First-principles data

According to SCAN, SiC (P63/mmc) (remark: doubtful: it includes the strain energy of another functional's geometry) has an energy per atom referenced to the R3m structure of 846.5 meV per atom.